Relaxed structures from a DFT study of Cr on Ge's site at the Lomer edge dislocation in Ge (Fd-3m)

They can include metastable forms and reference structures, such as a clean host or a free molecule. Learned potentials proposed many of the starting structures, and made any amorphous part.

The defect in the dipole's cell (CrGe559, net moment 2 μB), relaxed in r2SCAN:
560
Lattice="19.962 -20.1924 -2.0262 19.9653 20.1924 1.9898 0 0 16.0607" pbc="T T T"
Ge 33.364 -0.491 -0.053
Ge 20.039 -18.036 -0.018
Ge 22.145 -16.592 -0.022
Ge 18.161 -16.55 -0.019
Ge 20.483 -12.274 -0.02
Ge 24.497 -12.274 -0.025
Ge 16.586 -12.208 -0.014
Ge 12.66 -12.071 0.001
Ge 26.567 -10.851 -0.027
Ge 10.649 -10.752 -0.009
Ge 14.667 -10.756 -0.01
Ge 18.558 -10.791 -0.016
Ge 22.494 -10.825 -0.023
Ge 8.648 -6.771 -0.01
Ge 12.642 -6.768 -0.013
Ge 16.518 -6.606 -0.015
Ge 20.393 -6.491 -0.02
Ge 24.424 -6.456 -0.025
Ge 28.558 -6.309 -0.027
Ge 32.66 -6.305 -0.031
Ge 10.644 -5.472 -0.011
Ge 6.783 -5.263 -0.009
Ge 14.506 -5.262 -0.013
Ge 18.354 -5.055 -0.018
Ge 22.334 -5.034 -0.021
Ge 26.397 -4.962 -0.025
Ge 34.813 -4.948 -0.034
Ge 30.607 -4.773 -0.03
Ge 9.397 -1.308 -0.01
Ge 11.89 -1.308 -0.011
Ge 5.63 -0.819 -0.005
Ge 15.655 -0.817 -0.017
Ge 1.595 -0.742 -0.004
Ge 19.689 -0.744 -0.019
Ge 23.729 -0.693 -0.024
Ge 37.478 -0.68 -0.04
Ge 27.813 -0.596 0.005
Ge 19.681 -19.444 1.989
Ge 22.33 -15.158 1.986
Ge 18.351 -15.133 1.989
Ge 20.389 -13.7 1.987
Ge 24.421 -13.74 1.983
Ge 16.517 -13.578 1.994
Ge 10.645 -9.419 2
Ge 14.664 -9.416 1.996
Ge 18.559 -9.396 1.992
Ge 22.496 -9.372 1.984
Ge 26.569 -9.346 1.981
Ge 30.609 -9.336 1.979
Ge 8.631 -8.099 1.999
Ge 12.658 -8.097 1.996
Ge 16.589 -7.973 1.994
Ge 20.487 -7.918 1.988
Ge 24.498 -7.924 1.983
Ge 28.582 -7.829 1.98
Ge 10.643 -4.171 1.997
Ge 6.869 -3.901 1.998
Ge 14.42 -3.899 1.994
Ge 18.171 -3.638 1.989
Ge 22.154 -3.599 1.986
Ge 26.255 -3.515 1.992
Ge 34.934 -3.472 1.965
Ge 30.608 -3.241 1.981
Ge 8.871 -2.596 1.997
Ge 12.416 -2.597 1.997
Ge 5.189 -2.218 2.002
Ge 16.098 -2.215 1.991
Ge 20.048 -2.153 1.989
Ge 24.07 -2.112 1.987
Ge 37.139 -2.101 1.967
Ge 28.23 -2.007 2.003
Ge 32.96 -1.934 1.958
Ge 8.272 1.972 2.001
Ge 13.017 1.973 1.994
Ge 4.1 2.112 2.005
Ge 17.189 2.115 1.99
Ge 21.211 2.156 1.987
Ge 25.159 2.214 1.988
Ge 36.049 2.228 1.973
Ge 28.837 2.608 1.997
Ge 32.383 2.59 1.984
Ge 10.644 3.24 1.997
Ge 6.299 3.495 2.001
Ge 14.989 3.497 1.994
Ge 19.105 3.602 1.99
Ge 23.088 3.64 1.987
Ge 26.833 3.902 1.986
Ge 34.374 3.917 1.972
Ge 30.617 4.172 2.037
Ge 8.62 7.826 1.998
Ge 12.674 7.827 1.996
Ge 16.76 7.921 1.992
Ge 20.775 7.92 1.986
Ge 24.68 7.972 1.978
Ge 28.621 8.095 1.973
Ge 10.646 9.334 1.997
Ge 14.688 9.344 1.994
Ge 18.761 9.37 1.99
Ge 22.706 9.396 1.982
Ge 26.607 9.413 1.973
Ge 24.74 13.582 1.98
Ge 16.827 13.746 1.993
Ge 20.861 13.703 1.988
Ge 22.901 15.133 1.985
Ge 18.919 15.162 1.989
Ge 20.044 -18.036 3.997
Ge 22.149 -16.591 3.994
Ge 18.167 -16.549 3.997
Ge 20.485 -12.273 3.996
Ge 24.498 -12.273 3.991
Ge 16.586 -12.208 4.001
Ge 12.661 -12.077 4.004
Ge 26.567 -10.851 3.989
Ge 10.645 -10.759 4.005
Ge 14.665 -10.757 4.002
Ge 18.558 -10.79 3.999
Ge 22.494 -10.825 3.992
Ge 8.645 -6.768 4.007
Ge 12.642 -6.766 4.003
Ge 16.518 -6.603 4.002
Ge 20.392 -6.491 3.995
Ge 24.419 -6.463 3.995
Ge 28.557 -6.312 3.988
Ge 32.661 -6.308 3.985
Ge 10.643 -5.472 4.005
Ge 6.781 -5.261 4.006
Ge 14.507 -5.259 4.003
Ge 18.355 -5.053 3.998
Ge 22.333 -5.034 3.994
Ge 26.391 -4.972 3.997
Ge 34.811 -4.945 3.974
Ge 30.608 -4.779 3.986
Ge 9.398 -1.309 4.005
Ge 11.89 -1.309 4.005
Ge 5.634 -0.821 4.011
Ge 15.653 -0.818 3.999
Ge 1.603 -0.747 4.013
Ge 19.686 -0.746 3.997
Ge 23.727 -0.696 3.995
Ge 37.489 -0.689 3.979
Ge 27.829 -0.564 3.992
Ge 33.39 -0.556 3.987
Ge 7.863 0.556 4.008
Ge 13.424 0.558 4.001
Ge 3.758 0.694 4.012
Ge 17.53 0.697 3.998
Ge 21.571 0.748 3.995
Ge 25.604 0.818 3.995
Ge 35.614 0.828 3.98
Ge 29.364 1.303 3.992
Ge 31.859 1.307 3.992
Ge 10.646 4.776 4.005
Ge 6.434 4.957 4.008
Ge 14.858 4.959 4.002
Ge 18.924 5.037 3.997
Ge 22.903 5.059 3.994
Ge 26.751 5.268 3.991
Ge 34.473 5.269 3.984
Ge 30.613 5.49 4.018
Ge 8.593 6.307 4.006
Ge 12.698 6.308 4.004
Ge 16.831 6.455 4
Ge 20.864 6.495 3.997
Ge 24.739 6.611 3.992
Ge 28.613 6.777 3.99
Ge 32.612 6.781 3.99
Ge 14.687 10.85 4.002
Ge 18.758 10.825 3.998
Ge 22.7 10.793 3.99
Ge 26.601 10.76 3.983
Ge 24.675 12.209 3.986
Ge 16.755 12.276 3.999
Ge 20.769 12.273 3.994
Ge 12.672 12.366 4.002
Ge 19.095 16.599 3.995
Ge 23.082 16.552 3.993
Ge 21.203 18.04 3.993
Ge 19.681 -19.444 6.004
Ge 22.33 -15.158 6.003
Ge 18.352 -15.133 6.006
Ge 20.39 -13.7 6.003
Ge 24.421 -13.74 5.999
Ge 16.517 -13.579 6.009
Ge 10.645 -9.418 6.01
Ge 14.663 -9.417 6.008
Ge 18.558 -9.396 6.007
Ge 22.492 -9.376 6.001
Ge 26.568 -9.348 5.998
Ge 30.61 -9.336 5.995
Ge 8.63 -8.098 6.014
Ge 12.658 -8.096 6.01
Ge 16.588 -7.973 6.009
Ge 20.487 -7.918 6.004
Ge 24.493 -7.931 5.999
Ge 28.582 -7.831 5.996
Ge 10.644 -4.171 6.013
Ge 6.87 -3.902 6.015
Ge 14.42 -3.9 6.011
Ge 18.171 -3.637 6.006
Ge 22.153 -3.601 6.002
Ge 26.266 -3.501 5.997
Ge 34.951 -3.495 5.991
Ge 30.609 -3.244 5.994
Ge 8.872 -2.597 6.013
Ge 12.416 -2.597 6.012
Ge 5.191 -2.218 6.019
Ge 16.097 -2.215 6.007
Ge 20.048 -2.153 6.005
Ge 24.069 -2.115 6.002
Ge 37.146 -2.108 5.987
Ge 28.238 -1.978 5.998
Ge 32.978 -1.976 5.991
Ge 8.273 1.972 6.016
Ge 13.017 1.973 6.009
Ge 4.103 2.112 6.02
Ge 17.188 2.115 6.005
Ge 21.209 2.156 6.003
Ge 25.16 2.219 6
Ge 36.059 2.222 5.989
Ge 28.837 2.594 5.995
Ge 32.386 2.6 5.994
Ge 10.644 3.24 6.013
Ge 6.301 3.496 6.016
Ge 14.988 3.497 6.01
Ge 19.103 3.603 6.006
Ge 23.086 3.641 6.002
Ge 26.838 3.904 5.997
Ge 34.384 3.91 5.993
Ge 30.61 4.166 5.996
Ge 8.62 7.826 6.014
Ge 12.673 7.828 6.012
Ge 16.756 7.922 6.008
Ge 20.768 7.924 6.004
Ge 24.669 7.983 5.999
Ge 28.596 8.113 5.996
Ge 10.646 9.334 6.013
Ge 14.686 9.346 6.01
Ge 18.756 9.374 6.008
Ge 22.697 9.402 6.001
Ge 26.591 9.432 5.998
Ge 24.741 13.579 5.997
Ge 16.826 13.748 6.003
Ge 20.861 13.701 6.003
Ge 22.902 15.132 6
Ge 18.919 15.163 6.003
Ge 20.039 -18.036 8.012
Ge 22.145 -16.592 8.01
Ge 18.161 -16.55 8.013
Ge 20.482 -12.275 8.013
Ge 24.496 -12.274 8.008
Ge 16.585 -12.208 8.016
Ge 12.658 -12.072 8.008
Ge 26.567 -10.851 8.006
Ge 10.649 -10.752 8.018
Ge 14.666 -10.757 8.015
Ge 18.557 -10.791 8.014
Ge 22.493 -10.826 8.01
Ge 8.647 -6.771 8.024
Ge 12.642 -6.768 8.02
Ge 16.517 -6.605 8.018
Ge 20.392 -6.491 8.011
Ge 24.419 -6.462 8.003
Ge 28.557 -6.312 8.003
Ge 32.661 -6.308 8.001
Ge 10.643 -5.472 8.021
Ge 6.783 -5.263 8.024
Ge 14.506 -5.261 8.019
Ge 18.354 -5.055 8.014
Ge 22.333 -5.035 8.01
Ge 26.391 -4.972 7.998
Ge 34.811 -4.944 8.008
Ge 30.609 -4.779 8.002
Ge 9.398 -1.309 8.021
Ge 11.89 -1.308 8.02
Ge 5.634 -0.821 8.026
Ge 15.653 -0.818 8.015
Ge 1.603 -0.747 8.028
Ge 19.687 -0.745 8.013
Ge 23.727 -0.695 8.008
Ge 37.489 -0.689 7.995
Ge 27.83 -0.564 8.004
Ge 33.39 -0.557 7.996
Ge 7.863 0.556 8.024
Ge 13.424 0.558 8.017
Ge 3.758 0.695 8.028
Ge 17.53 0.697 8.013
Ge 21.571 0.749 8.01
Ge 25.605 0.818 8.005
Ge 35.614 0.827 7.997
Ge 29.365 1.303 7.998
Ge 31.859 1.306 7.996
Ge 10.646 4.776 8.021
Ge 6.434 4.958 8.024
Ge 14.858 4.959 8.017
Ge 18.924 5.037 8.013
Ge 22.904 5.059 8.01
Ge 26.751 5.268 8.003
Ge 34.473 5.269 8.002
Ge 30.614 5.489 7.973
Ge 8.593 6.307 8.022
Ge 12.698 6.308 8.019
Ge 16.831 6.455 8.016
Ge 20.865 6.495 8.012
Ge 24.74 6.611 8.006
Ge 28.614 6.778 8.002
Ge 32.613 6.781 7.997
Ge 18.755 10.829 8.015
Ge 22.699 10.795 8.011
Ge 26.599 10.762 8.012
Ge 14.688 10.85 8.018
Ge 24.673 12.211 8.01
Ge 16.751 12.283 8.017
Ge 20.768 12.275 8.013
Ge 12.673 12.366 8.019
Ge 23.085 16.549 8.01
Ge 19.1 16.595 8.013
Ge 21.207 18.036 8.01
Ge 19.669 -19.442 10.021
Ge 22.327 -15.16 10.019
Ge 18.348 -15.136 10.024
Ge 20.388 -13.703 10.021
Ge 24.42 -13.741 10.015
Ge 16.524 -13.578 10.024
Ge 10.648 -9.425 10.031
Ge 14.662 -9.423 10.026
Ge 18.559 -9.396 10.022
Ge 22.496 -9.371 10.016
Ge 26.569 -9.346 10.013
Ge 30.61 -9.336 10.01
Ge 8.634 -8.102 10.031
Ge 12.659 -8.1 10.027
Ge 16.586 -7.977 10.025
Ge 20.487 -7.918 10.019
Ge 24.498 -7.923 10.014
Ge 28.582 -7.829 10.012
Ge 10.644 -4.171 10.028
Ge 6.869 -3.901 10.031
Ge 14.42 -3.9 10.026
Ge 18.171 -3.637 10.021
Ge 22.154 -3.599 10.018
Ge 26.256 -3.515 10.003
Ge 34.934 -3.472 10.018
Ge 30.608 -3.241 10.008
Ge 8.872 -2.596 10.029
Ge 12.416 -2.597 10.028
Ge 5.189 -2.217 10.034
Ge 16.098 -2.215 10.023
Ge 20.048 -2.153 10.021
Ge 24.07 -2.113 10.016
Ge 37.139 -2.1 10.007
Ge 28.23 -2.008 9.992
Ge 32.961 -1.933 10.026
Ge 8.272 1.972 10.032
Ge 13.018 1.973 10.025
Ge 4.1 2.113 10.036
Ge 17.189 2.115 10.021
Ge 21.211 2.156 10.018
Ge 25.16 2.214 10.012
Ge 36.049 2.227 10.005
Ge 28.838 2.608 9.992
Ge 32.383 2.589 10.005
Ge 10.644 3.24 10.028
Ge 6.299 3.496 10.032
Ge 14.989 3.497 10.025
Ge 19.106 3.602 10.021
Ge 23.089 3.64 10.018
Ge 26.834 3.902 10.008
Ge 34.374 3.916 10.014
Ge 30.619 4.171 9.955
Ge 8.62 7.826 10.03
Ge 12.675 7.827 10.027
Ge 16.759 7.921 10.024
Ge 20.774 7.922 10.019
Ge 24.679 7.973 10.02
Ge 28.619 8.098 10.016
Ge 10.646 9.334 10.029
Ge 14.688 9.345 10.026
Ge 18.76 9.373 10.022
Ge 22.705 9.397 10.019
Ge 26.606 9.415 10.021
Ge 24.739 13.583 10.017
Ge 16.825 13.749 10.029
Ge 20.86 13.704 10.021
Ge 22.9 15.134 10.019
Ge 18.918 15.164 10.023
Ge 29.383 1.23 11.929
Ge 19.979 -18.025 12.027
Ge 22.111 -16.593 12.025
Ge 18.077 -16.547 12.028
Ge 20.485 -12.272 12.027
Ge 24.498 -12.273 12.022
Ge 16.589 -12.208 12.031
Ge 12.657 -12.091 12.034
Ge 26.567 -10.85 12.02
Ge 10.647 -10.767 12.035
Ge 14.66 -10.767 12.032
Ge 18.559 -10.79 12.03
Ge 22.495 -10.824 12.023
Ge 8.648 -6.77 12.037
Ge 12.643 -6.768 12.033
Ge 16.518 -6.606 12.032
Ge 20.393 -6.491 12.026
Ge 24.424 -6.456 12.022
Ge 28.558 -6.309 12.019
Ge 32.66 -6.305 12.016
Ge 10.644 -5.472 12.036
Ge 6.784 -5.263 12.038
Ge 14.507 -5.261 12.033
Ge 18.354 -5.056 12.028
Ge 22.334 -5.035 12.025
Ge 26.397 -4.962 12.021
Ge 34.813 -4.948 12.016
Ge 30.607 -4.773 12.019
Ge 9.397 -1.308 12.036
Ge 11.89 -1.308 12.035
Ge 5.63 -0.819 12.042
Ge 15.655 -0.818 12.03
Ge 1.595 -0.741 12.046
Ge 19.689 -0.745 12.029
Ge 23.73 -0.694 12.027
Ge 37.478 -0.679 12.015
Ge 27.814 -0.598 11.99
Ge 33.365 -0.491 12.036
Ge 7.86 0.556 12.039
Ge 13.426 0.558 12.032
Ge 3.752 0.695 12.043
Ge 17.533 0.696 12.028
Ge 21.576 0.747 12.024
Ge 25.617 0.811 12.014
Ge 35.598 0.835 12.014
Ge 10.647 4.776 12.036
Ge 6.432 4.957 12.04
Ge 14.862 4.959 12.033
Ge 18.934 5.036 12.029
Ge 22.921 5.056 12.027
Ge 26.791 5.264 12.017
Ge 34.484 5.271 12.028
Ge 30.717 5.399 11.981
Ge 8.592 6.306 12.038
Ge 12.7 6.308 12.035
Ge 16.837 6.453 12.032
Ge 20.877 6.492 12.027
Ge 24.763 6.6 12.029
Ge 28.695 6.733 12.016
Ge 32.637 6.789 12.004
Ge 18.759 10.825 12.031
Ge 22.701 10.794 12.024
Ge 26.603 10.758 12.026
Ge 14.688 10.85 12.034
Ge 24.677 12.207 12.024
Ge 16.755 12.276 12.033
Ge 20.77 12.273 12.027
Ge 12.672 12.367 12.035
Ge 19.094 16.6 12.032
Ge 23.081 16.554 12.027
Ge 21.202 18.041 12.028
Ge 31.855 1.409 12.078
Ge 19.668 -19.442 14.034
Ge 22.327 -15.159 14.031
Ge 18.349 -15.135 14.033
Ge 20.388 -13.702 14.031
Ge 24.42 -13.741 14.028
Ge 16.524 -13.578 14.039
Ge 10.648 -9.425 14.039
Ge 14.662 -9.423 14.038
Ge 18.559 -9.396 14.038
Ge 22.496 -9.371 14.031
Ge 26.569 -9.346 14.027
Ge 30.609 -9.335 14.024
Ge 8.634 -8.102 14.044
Ge 12.659 -8.099 14.04
Ge 16.586 -7.978 14.038
Ge 20.487 -7.918 14.034
Ge 24.498 -7.924 14.029
Ge 28.582 -7.828 14.026
Ge 10.644 -4.171 14.043
Ge 6.87 -3.901 14.045
Ge 14.42 -3.9 14.041
Ge 18.172 -3.638 14.035
Ge 22.154 -3.601 14.032
Ge 26.27 -3.497 14.028
Ge 34.942 -3.48 14.021
Ge 30.612 -3.232 14.025
Ge 8.872 -2.596 14.043
Ge 12.416 -2.597 14.043
Ge 5.189 -2.218 14.048
Ge 16.098 -2.216 14.038
Ge 20.049 -2.154 14.035
Ge 24.071 -2.114 14.032
Ge 37.142 -2.105 14.017
Ge 28.24 -1.972 14.028
Ge 32.975 -1.944 14.022
Ge 8.264 1.972 14.047
Ge 13.02 1.973 14.04
Ge 17.203 2.116 14.036
Ge 21.245 2.158 14.033
Ge 25.243 2.216 14.03
Ge 28.852 2.33 14.023
Ge 35.912 2.255 14.02
Ge 31.934 2.957 14.025
Ge 10.643 3.241 14.043
Ge 6.286 3.495 14.047
Ge 14.996 3.496 14.04
Ge 19.126 3.601 14.036
Ge 23.137 3.637 14.032
Ge 26.963 3.892 14.027
Ge 34.181 3.918 14.023
Cr 29.945 4.436 14.027
Ge 8.621 7.826 14.045
Ge 12.675 7.827 14.042
Ge 16.76 7.921 14.039
Ge 20.775 7.92 14.034
Ge 24.68 7.978 14.029
Ge 28.619 8.075 14.026
Ge 10.647 9.334 14.043
Ge 14.688 9.345 14.041
Ge 18.761 9.371 14.037
Ge 22.705 9.397 14.031
Ge 26.615 9.407 14.028
Ge 24.74 13.582 14.029
Ge 16.827 13.746 14.04
Ge 20.861 13.703 14.035
Ge 22.901 15.133 14.032
Ge 18.919 15.162 14.036
Ge 4.076 2.115 14.051
Ge 13.425 0.558 16.047
Ge 17.532 0.697 16.043
Ge 21.575 0.747 16.041
Ge 25.616 0.812 16.047
Ge 35.597 0.834 16.024
Ge 31.854 1.41 15.972
Ge 14.863 4.959 16.047
Ge 18.934 5.035 16.042
Ge 22.922 5.054 16.037
Ge 26.789 5.263 16.038
Ge 34.484 5.271 16.018
Ge 12.701 6.307 16.049
Ge 16.837 6.453 16.045
Ge 20.877 6.49 16.041
Ge 24.763 6.6 16.029
Ge 28.694 6.73 16.034
Ge 32.637 6.791 16.045
Ge 18.759 10.825 16.044
Ge 22.701 10.794 16.037
Ge 26.603 10.758 16.03
Ge 14.687 10.85 16.048
Ge 24.677 12.207 16.034
Ge 16.754 12.277 16.046
Ge 20.77 12.273 16.041
Ge 12.672 12.367 16.049
Ge 19.097 16.598 16.044
Ge 23.082 16.553 16.04
Ge 21.203 18.038 16.04
Ge 7.86 0.556 16.054
Ge 3.751 0.695 16.058
Ge 29.382 1.233 16.119
Ge 10.647 4.776 16.051
Ge 6.432 4.957 16.054
Ge 30.719 5.4 16.072
Ge 8.592 6.306 16.052
